First-principles data

Crystal, System, Theory, Remark, E_vac − E_VBM [eV]
GeBiSbTe4, sheet, SCAN, doubtful, 5.27
zirconium(IV) sulfide, "2D slab, in the unit cell of SnS2", LDA, -, 6.58
CdCl2, sheet, HSE06@PBE, -, 8.95
MoS3TeW, 2D slab, HSE06@PBE, doubtful, 6.06
ordered Hf0.75Ti0.25S2, "2D slab, in-plane ε_xx = ε_yy = -1.5%", r²SCAN, -, 6.45
BiGeScTe4, "2D slab, in-plane ε_xx = ε_yy = +1%", mTASK, doubtful, 6.06
As5P, "2D slab, in-plane ε_xx = ε_yy = +3%", PBEsol, doubtful, 4.37
WMoS3Se, "sheet, -2% uniaxial strain in its plane, at right angles to a shortest lattice vector", HISS, doubtful, 6.45
BiInSnTe4, "2D slab, uniaxial strain of +1% parallel to the shortest primitive vector", AM05, doubtful, 5.10
zirconium oxide, 2D slab, r²SCAN, -, 8.18
GST124, "2D slab, uniaxial strain of +1% parallel to the shortest primitive vector", HSE06@PBE, doubtful, 5.19
FIPb, 2D slab, LDA, -, 6.66
VCl3, sheet, r²SCAN, -, 6.64
tin(IV) sulfide, 2D slab, PBEsol, -, 6.74
W2S2SeTe, sheet, r²SCAN, doubtful, 5.63
Sn2SSe3, sheet, HSE06@PBE, doubtful, 6.65
SSb4SeTe4, "2D slab, uniaxial strain of +1% parallel to the shortest primitive vector", PBEsol, doubtful, 4.94
ordered In0.75Ga0.25Te, "2D slab, uniaxial strain of +0.75% parallel to the shortest primitive vector", rSCAN, doubtful, 5.67
SnMoS4, "sheet, +1.6% biaxial strain in its plane", optPBE-vdW, -, 6.23
ordered W0.5Mo0.5O3, "2D slab, in-plane ε_xx = ε_yy = +1.6%", PBEsol, doubtful, 8.28
ordered GeSe0.5Te0.5, 2D slab, MS0, doubtful: the cell isn't fully relaxed, 4.30
zirconium diselenide, "2D slab, in the unit cell of ZrS2", r²SCAN, -, 5.69
ordered GeSe0.75Te0.25, 2D slab, HSE06, -, 4.34
MoS6W2, 2D slab, LDA, -, 6.05
CdO6Sn5, "2D slab, in-plane ε_xx = ε_yy = -1.6%", LDA, doubtful, 5.08
As2Se3, sheet, PBEsol, -, 5.14
AgAs2BiSe6, "2D slab, in the unit cell of AgP2BiSe6", LDA, doubtful, 5.77
Ga2InSe2Te, "2D slab, +2% in-plane uniaxial strain perpendicular to the shortest lattice vector", r²SCAN, doubtful, 5.46
ordered Hf0.8Zr0.2Se2, "2D slab, in-plane ε_xx = ε_yy = +3%", PBEsol, -, 5.75
AlCl6Sc, "2D slab, in-plane ε_xx = ε_yy = +1.5%", SCAN, -, 8.49
CdSeSnTe, "2D slab, in-plane ε_xx = ε_yy = +1%", WC, doubtful, 5.03
ordered PbSe0.5Te0.5, 2D slab, HSE06, -, 4.63